First-principles data

## cubic yttrium oxide, Al_Y, charge state 0, C2 symmetry
r2SCAN results
mean distance from Al to 4 O neighbours (for the defect's Al): 1.871 Å
net spin moment: 0 μB

## hexagonal lanthanum oxide (P-3m1), Al_La, charge state -1, Cs symmetry, close to C3v
RPBE at r²SCAN's lattice results
mean distance from Al to 4 O neighbours (for the defect's Al): 1.808 Å